Simulation summary

Fe3 Si2 Sr1 in P6₃/mmc by r²SCAN → average Sr Bader charge 1.35 e, average Fe Bader charge -0.10 e, average Si Bader charge -0.53 e